RbNiCr<sub>2</sub>O<sub>8</sub> in P-3 by r2SCAN+U → magnetisation 0.067 T
Bi₂CeK₃Se₆ in C2/m, no. 12 by r2SCAN+rVV10 → magnetisation 0.032 T
Tl<sub>2</sub>Cu<sub>3</sub>(AsF<sub>6</sub>)F<sub>6</sub> in R-3m by r2SCAN+rVV10 → magnetisation 0.084 T, spin polarisation at Fermi level -100 %
Cs<sub>3</sub>KHg<sub>2</sub>F<sub>9</sub> in P-3m1 by r2SCAN → magnetisation 0.039 T, spin polarisation at Fermi level -100 %